Task: estimate the r2SCAN result for an O atom (bonded to 2 Ga and 1 Zn; 3.11 Å from the defect) at an O vacancy (charge 0; the missing O was bonded to 2 In, 1 Ga and 1 Zn; nearest metals Ga at 1.5 Å, Zn at 2.2 Å, In at 2.3 Å, In at 2.8 Å and Ga at 3.3 Å) in amorphous InGaZnO4 (cooled at 270 K/ps) (remark: not checked against measurements; a learned potential made the glass; with the core hole its sign may differ).
Answer: initial-state O 1s binding energy relative to the average for oxygen in the defect-free film 0.07 eV and initial-state oxygen 1s core-electron binding energy minus that of the same atom without the defect -0.07 eV

Q: What does r2SCAN give for an O atom (bonded to 2 In and 1 Ga; to 2 In, 1 Ga and 1 Zn without the defect; 3.05 Å from the defect) at interstitial H (charge -1; as a hydroxyl; nearest metals Zn at 2.5 Å, In at 2.6 Å, Ga at 2.6 Å, Zn at 2.6 Å and Zn at 2.7 Å) in amorphous phase of In-Ga-Zn-O with 2:1:2 cation stoichiometry (remark: not checked against measurements; a learned potential made the glass; it may ionize in a larger cell; metals trap two of the electrons, and in HSE06 such forms are almost never as stable as charge +1; without the cell's charged background, about 0.2 eV higher per unit of positive charge; with the core hole its sign may differ)?
A: The initial-state O 1s binding energy relative to the average for oxygen in the defect-free film is 0.04 eV and the initial-state oxygen 1s core-electron binding energy minus that of the same atom without the defect is -0.36 eV.

Q: What does r2SCAN give for an O atom (bonded to 2 In and 1 Ga; 2.35 Å from the defect) at interstitial H (charge -1; as a hydroxyl; nearest metals In at 2.6 Å, In at 2.6 Å, Ga at 2.7 Å, Zn at 2.8 Å and In at 3.1 Å) in amorphous phase of In-Ga-Zn-O with 3:1:2 cation stoichiometry (remark: not checked against measurements; a learned potential made the glass; it may ionize in a larger cell; metals trap two of the electrons, and in HSE06 such forms are almost never as stable as charge +1; without the cell's charged background, about 0.2 eV higher per unit of positive charge; with the core hole its sign may differ)?
A: The initial-state O 1s binding energy relative to the average for oxygen in the defect-free film is 0.26 eV and the initial-state oxygen 1s core-electron binding energy minus that of the same atom without the defect is -0.07 eV.

Task: estimate the r2SCAN result for an O atom (bonded to 2 Ga and 2 Zn; to 1 Ga and 2 Zn without the defect; 2.74 Å from the defect) at interstitial H (charge -1; as H on metal; nearest metals Zn at 1.6 Å, Zn at 1.7 Å, Zn at 2.7 Å, Zn at 3.0 Å and Zn at 3.0 Å) in amorphous phase of In-Ga-Zn-O with 1:3:6 cation stoichiometry (remark: not checked against measurements; a learned potential made the glass; usually not the lowest form at this charge; without the cell's charged background, about 0.2 eV higher per unit of positive charge; with the core hole its sign may differ).
Answer: initial-state O 1s binding energy relative to the average for oxygen in the defect-free film -0.23 eV and initial-state oxygen 1s core-electron binding energy minus that of the same atom without the defect -0.15 eV

Q: What does r2SCAN give for an O atom (bonded to 1 In, 1 Ga and 1 Zn; 2.72 Å from the defect) at an O vacancy (charge +2; the missing O was bonded to 3 In and 1 Zn; nearest metals In at 2.1 Å, In at 2.4 Å, Zn at 2.5 Å, In at 2.8 Å and Zn at 3.1 Å) in amorphous phase of In-Ga-Zn-O with 2:1:1 cation stoichiometry (remark: not checked against measurements; a learned potential made the glass; includes a lasting rearrangement of the glass; without the cell's charged background, about 0.2 eV higher per unit of positive charge; with the core hole its sign may differ)?
A: The initial-state O 1s binding energy relative to the average for oxygen in the defect-free film is -0.14 eV and the initial-state oxygen 1s core-electron binding energy minus that of the same atom without the defect is 0.02 eV.

Task: estimate the r2SCAN result for an O atom (bonded to 3 In; 3.48 Å from the defect) at interstitial H (charge -1; as a hydroxyl; nearest metals Zn at 2.3 Å, In at 2.5 Å, Ga at 2.6 Å, In at 2.8 Å and In at 3.4 Å) in amorphous In-Ga-Zn oxide (In:Ga:Zn = 3:2:1) (remark: not checked against measurements; a learned potential made the glass; it may ionize in a larger cell; metals trap two of the electrons, and in HSE06 such forms are almost never as stable as charge +1; without the cell's charged background, about 0.2 eV higher per unit of positive charge; with the core hole its sign may differ).
Answer: initial-state O 1s binding energy relative to the average for oxygen in the defect-free film -0.48 eV and initial-state oxygen 1s core-electron binding energy minus that of the same atom without the defect 0.12 eV

Task: estimate the r2SCAN result for an O atom (bonded to 3 In and 1 Ga; 3.79 Å from the defect) at an O vacancy holding one H (charge -1; as H on metal; the missing O was bonded to 4 In; nearest metals In at 1.7 Å, In at 1.9 Å, In at 2.2 Å, In at 3.1 Å and In at 3.7 Å) in amorphous phase of In-Ga-Zn-O with 10:1:1 cation stoichiometry (remark: not checked against measurements; a learned potential made the glass; it may ionize in a larger cell; metals trap two of the electrons, and in HSE06 such forms are almost never as stable as charge +1; without the cell's charged background, about 0.2 eV higher per unit of positive charge; with the core hole its sign may differ).
Answer: initial-state O 1s binding energy relative to the average for oxygen in the defect-free film 0.02 eV and initial-state oxygen 1s core-electron binding energy minus that of the same atom without the defect -0.15 eV

Task: estimate the r2SCAN result for an O atom (bonded to 1 In and 3 Zn; 2.93 Å from the defect) at an O vacancy holding two H (charge +2; as one H on metal and a hydroxyl; the missing O was bonded to 2 In and 2 Zn; nearest metals Zn at 1.9 Å, In at 2.0 Å, In at 2.3 Å, Zn at 3.0 Å and Zn at 3.5 Å) in amorphous indium-zinc oxide (1:2 In:Zn) (remark: not checked against measurements; a learned potential made the glass; without the cell's charged background, about 0.2 eV higher per unit of positive charge; with the core hole its sign may differ).
Answer: initial-state O 1s binding energy relative to the average for oxygen in the defect-free film -0.05 eV and initial-state oxygen 1s core-electron binding energy minus that of the same atom without the defect 0.23 eV